First-principles data

An ordered monolayer of the amine C4H11N (R-NH2 → RNH2*, R = butyl) on bare wurtzite ZnO(10-10) (4.47 molecules per nm², 3 per cell) was studied in r2SCAN+rVV10 on rev-vdW-DF2 geometries (remark: this kind of calculation missed its lab check; such changes were mostly too negative), where its work function change upon coating (vacuum level shift, no band bending) equals -2.59 eV. Within r2SCAN+rVV10 on rev-vdW-DF2 geometries, an ordered monolayer of the phosphonic acid C6H7O3P (R-PO(OH)2 → RPO3H* + ½ H2, R = phenyl) on adsorbate-free TiC(100) (packing density 3.06 molecules/nm², 2 per supercell) (remark: this kind of calculation missed its lab check; such changes were mostly too negative) is found to have a work function difference (coated minus uncoated) of -0.35 eV. An ordered monolayer of the amine C4H11N (R-NH2 → RNH2*, R = butyl) on clean Ta(110) single-crystal surface (packing density 5.21 molecules/nm², 2 per supercell) was studied in optB88-vdW on rev-vdW-DF2 geometries (remark: this kind of calculation missed its lab check; such changes were mostly too negative; noisy by about 0.05 eV), where its work function difference (coated minus uncoated) equals -2.98 eV. Within optB88-vdW on rev-vdW-DF2 geometries, an ordered monolayer of the carboxylic acid C19H38O2 (R-COOH → RCOO* + H*, R = octadecyl, H* on a surface anion) on bare α-Al2O3(0001) (2.56 molecules per nm², 1 per cell) (remark: this kind of calculation missed its lab check; such changes were mostly too negative) is found to have a work function change upon coating (vacuum level shift, no band bending) of -0.93 eV. Within optB88-vdW on rev-vdW-DF2 geometries, an ordered monolayer of the amine C4H11N (R-NH2 → RNH2*, R = butyl) on clean Ag(111) single-crystal surface (packing density 4.63 molecules/nm², 1 per supercell) (remark: this kind of calculation missed its lab check; such changes were mostly too negative; noisy by about 0.05 eV) is found to have a work function difference (coated minus uncoated) of -2.36 eV. An ordered monolayer of the thiol C2H6S (R-SH → RS* + ½ H2, R = ethyl) on adsorbate-free RuAl(110) (packing density 5.32 molecules/nm², 2 per supercell) was studied in BEEF-vdW on rev-vdW-DF2 geometries (remark: this kind of calculation missed its lab check; r2SCAN+rVV10's magnetism here may be an artefact; such changes were mostly too negative), where its work function difference (coated minus uncoated) equals -1.24 eV. An ordered monolayer of the sulfonic acid C18H38O3S (R-SO3H → RSO3* + H*, R = octadecyl, H* on a surface anion) on bare tetragonal SrTiO3(001), TiO2-ended (packing density 2.2 molecules/nm², 2 per supercell) was studied in rev-vdW-DF2 (remark: this kind of calculation missed its lab check; such changes were mostly too negative), where its work function change upon coating (vacuum level shift, no band bending) equals -0.13 eV. Within BEEF-vdW on rev-vdW-DF2 geometries, an ordered monolayer of the phosphonic acid C12H27O3P (R-PO(OH)2 → RPO3H* + ½ H2, R = dodecyl) on clean Pt(111) single-crystal surface (packing density 4.28 molecules/nm², 2 per supercell) (remark: this kind of calculation missed its lab check; such changes were mostly too negative) is found to have a work function difference (coated minus uncoated) of -1.98 eV. Within optB88-vdW on rev-vdW-DF2 geometries, an ordered monolayer of the carboxylic acid C12H24O2 (R-COOH → RCOO* + ½ H2, R = undecyl) on clean Ni(111) single-crystal surface (packing density 3.85 molecules/nm², 1 per supercell) (remark: this kind of calculation missed its lab check; such changes were mostly too negative; noisy by about 0.05 eV) is found to have a work function difference (coated minus uncoated) of -1.21 eV. Within r2SCAN+rVV10 on rev-vdW-DF2 geometries, an ordered monolayer of the sulfonic acid C12H26O3S (R-SO3H → RSO3* + ½ H2, R = dodecyl) on clean Au(111) single-crystal surface (packing density 4.58 molecules/nm², 1 per supercell) (remark: this kind of calculation missed its lab check; such changes were mostly too negative; without the herringbone reconstruction) is found to have a work function difference (coated minus uncoated) of -1.31 eV. An ordered monolayer of the carboxylic acid C12H25NO2 (R-COOH → RCOO* + ½ H2, R = 11-aminoundecyl) on bare NiAl(110) (3.46 molecules per nm², 2 per cell) was studied in optB88-vdW on rev-vdW-DF2 geometries (remark: this kind of calculation missed its lab check; such changes were mostly too negative; noisy by about 0.05 eV), where its work function difference (coated minus uncoated) equals -2.27 eV. Within BEEF-vdW on rev-vdW-DF2 geometries, an ordered monolayer of the phosphonic acid C10H6F17O3P (R-PO(OH)2 → RPO3H* + ½ H2, R = 1H,1H,2H,2H-perfluorodecyl) on clean Ru(0001) single-crystal surface (packing density 2.65 molecules/nm², 1 per supercell) (remark: this kind of calculation missed its lab check; such changes were mostly too negative) is found to have a work function difference (coated minus uncoated) of -1.21 eV.